First-principles data

compound	space group	case	theory	remark	result
monoclinic TmCu4Al7O16 (thulium copper aluminum oxide)	P2/m, No. 10	-	r2SCAN+U	4f moments left out	largest atomic moment 0.74 μB; magnetisation 0.00 T; lead of parallel spins over the best other order -3 meV per magnetic atom
Ca<sub>3</sub>ScCrO<sub>6</sub>	R-3c	-	r²SCAN	-	volume 12 Å³/atom
BaS<sub>3</sub>	P-42<sub>1</sub>m	-	G0W0 from r2SCAN (with r2SCAN's spin-orbit coupling added)	-	computed least direct gap by G0W0 with spin-orbit coupling 3.02 eV; computed excess of the least direct gap over the band gap by G0W0 with spin-orbit coupling 0.00 eV
YScSe<sub>3</sub>	Cmcm	-	r2SCANh	-	volume 24 Å³/atom
SrCu<sub>4</sub>As<sub>2</sub>	R-3m	-	r²SCAN	-	formation energy -0.4 eV/atom
Y<sub>2</sub>Sc<sub>2</sub>Ga<sub>2</sub>O	I4/mmm	-	r²SCAN	-	density 4.95 g/cm³; energy above competing phases -59 meV/atom; cohesive energy 5.01 eV/atom; states at Fermi level 0.21 per eV per atom
BeAlSiO<sub>4</sub>(OH)	P2<sub>1</sub>/c	(010) facet	r²SCAN	-	ionization potential 7.3 eV
BaPd<sub>3</sub>Au<sub>2</sub>(010)	Cmmm	-	r²SCAN	-	surface energy 1.1 J/m2